crystal; symmetry; case; theory; remark; result
Ba2Sr2Sb2O; I4/mmm, #139; substitutional Bi impurity at the Sb site, 1/10 substitution; HSE06; -; "computed largest Eg near the Fermi energy 1.126 eV; computed energy of the lowest unoccupied state relative to the highest occupied state 1.126 eV"
BaIrGe; P213, #198; -; vdW-DF; doubtful: it includes the strain energy of another functional's geometry; ΔEf -0.62 eV/atom
KLiZnTe2; I-4m2; (100) surface, 17.3 Å film; HSE06; -; computed energy band gap 2.13 eV
calcium metatantalate; C2/m, #12; -; PBEsol; without LO-TO splitting; ω_max(Γ) 846 1/cm
Mn2Ge; P63/mmc; -; r2SCAN; -; "mean density of states in a window of roughly ±0.4 eV centred on EF 0.540 states/eV per atom; spin polarisation in the vicinity of the Fermi level -23.66 %; maximum atom-resolved spin moment 3.465 μB"
CoAgAl; I4mm, #107; -; PBEsol; -; volume 13.4 Å3/atom
BaHfAs2O8; P-3, #147; substitutional Sb impurity at the As site, 1/6 substitution; HSE06; -; "computed largest Eg near the Fermi energy 5.200 eV; computed energy of the lowest unoccupied state relative to the highest occupied state 5.200 eV"
SrPdAl3; I4mm, #107; -; MACE-MPA-0 (machine-learned potential); -; "modulus of rigidity (Hill average) 30.74 GPa; VRH-averaged elastic modulus E 79.27 GPa; single-crystal elastic constant C11 97.01 GPa; single-crystal elastic constant C12 31.90 GPa; single-crystal elastic constant C13 53.69 GPa; single-crystal elastic constant C33 95.49 GPa"
In3Ga3As4Sb2; Pm; -; HSE06; -; "computed largest Eg near the Fermi energy 0.245 eV; computed energy of the lowest unoccupied state relative to the highest occupied state 0.245 eV"
BaIr2As2; I4/mmm; (100) surface, 6.1 Å film; optB88-vdW; doubtful: it includes the strain energy of another functional's geometry; E_surf 1.28 J/m²
CaAg2; Imma, #74; substitutional Hf impurity at the Ca site, 1/8 substitution; optB86b-vdW; doubtful: it includes the strain energy of another functional's geometry; substitution energy 1.98 eV
Lu4SnGeTe2; I-4; -; HSE06; -; volume 38.1 Å3/atom